Simulation summary

formula & space group & case & method & remark & result \\
\hline
Zn3(AsO4)2 & P21/c & interstitial H & DD-RSH-CAM & further charges may be stable & (+1/−1) charge transition level above the VBM 5.79 eV; (+1/−1) charge transition level below the CBM 0.94 eV \\
LaCrTeO6 & P-31c & (10-10) surface, ending in Cr (out of CrTe) over half a plane of O, half a plane of O, Te (out of CrTe) and La2O4 & r2SCAN+U & - & filled surface-state level above E_v 0.11 eV; depth of empty surface states below the conduction band minimum 0.96 eV; tensile surface stress τ averaged over in-plane directions 0.0 N/m \\
monoclinic Li2B6O9F2 & Cc, monoclinic & Be substitutional on B (BeB), Wyckoff 4a (0.04, 0.37, 0.6), at the chemical potential limit that most favors the defect & r2SCAN with HSE06 band edges & further charges may be stable & energy of defect formation with the Fermi level at the gap centre 0.68 eV \\
tetragonal Ca2ZnN2 & I4/mmm, tetragonal & Al substitutional on Zn (AlZn), at the chemical potential limit most favorable to the defect & r2SCAN with HSE06 band edges & - & formation energy E_f of the defect with charge +1 for a Fermi level at the top of the valence band 0.64 eV \\